Calculated properties

Formula	Theory	Remark	Result
crystalline NbRu on amorphous ZrO2 with 2 O/nm² between them	r²SCAN	a learned potential made the glass	Φ$_{m}$ of the separated electrode 4.493 eV; ideal work of separation with unrelaxed surfaces 3.575 J m⁻²
crystalline Re$_{3}$Hf/amorphous ZrO$_{2}$ gate stack, with 4.5 interfacial O atoms per nm²	r²SCAN	a learned potential made the glass	Φ$_{m}$ of the separated electrode 4.650 eV; ideal work of separation with unrelaxed surfaces 3.653 J m⁻²
largely disordered BeMo on amorphous HfO2 with 4.5 O/nm² between them	r²SCAN	a learned potential made the glass	Φ$_{m}$ of the separated electrode 4.564 eV
crystalline AlTa/amorphous ZrO$_{2}$ gate stack	r²SCAN	a learned potential made the glass	Φ$_{m}$ of the separated electrode 4.270 eV; ideal work of separation with unrelaxed surfaces 3.042 J m⁻²
Tl/amorphous HfO$_{2}$ gate stack	r²SCAN	a learned potential made the glass	Φ$_{m}$ of the separated electrode 3.489 eV; ideal work of separation with unrelaxed surfaces 0.317 J m⁻²
crystalline W$_{3}$MoC$_{4}$/amorphous Al$_{2}$O$_{3}$ gate stack, with 7 interfacial O atoms per nm²	r²SCAN	a learned potential made the glass	Φ$_{m}$ of the separated electrode 5.465 eV
Nb$_{3}$Cu/amorphous HfO$_{2}$ gate stack	r²SCAN	a learned potential made the glass	Φ$_{m}$ of the separated electrode 3.892 eV; ideal work of separation with unrelaxed surfaces 2.710 J m⁻²
MoSi$_{3}$/amorphous HfO$_{2}$ gate stack	r²SCAN	a learned potential made the glass	Φ$_{m}$ of the separated electrode 4.766 eV; ideal work of separation with unrelaxed surfaces 1.649 J m⁻²